compound & symmetry & theory & result \\
\hline
Fe5CoB2 & I-4m2 & r²SCAN & bulk modulus 216 GPa \\
MgHg2Se3 & Cmc21 & r²SCAN & electronic permittivity by r2SCAN 7.67 \\
Li2Rh3Al5 & I4/m & GGA-PBEsol & energy of formation -0.77 eV/atom \\
LiZr2RhIrCuSn2 & R3m & r2SCAN+rVV10 & density 9.79 g/cm³; energy above competing phases 47 meV/atom; cohesive energy 5.46 eV/atom \\
NaNbSiO5 & Pna21 & r²SCAN & shear modulus 48 GPa; Young's modulus 110 GPa \\
GeSi & R-3m & self-consistent phonons (a learned potential corrected by r2SCAN, on DFT's structure as the potential relaxed it when warm) & vibrational free energy at 300 K by SCPH in a potential corrected to r2SCAN 12.3 meV per atom; volume at 300 K by SCPH in a potential corrected to r2SCAN 21.48 Å³ per atom; anharmonicity σ at 300 K by SCPH in a potential corrected to r2SCAN 0.15 \\
Mg2Cu2SnGe & P-4m2 & r2SCAN+rVV10 & bulk modulus 80 GPa \\
Ba2Zn5O7 & Pmn21 & r²SCAN & hydrostatic piezoelectric coefficient 38.2 pC/N; least principal strain coefficient in a field along the polar axis -28.6 pC/N; largest piezoelectric shear coefficient 84.6 pC/N; largest coupling of a shear thickness vibration 49.7 % \\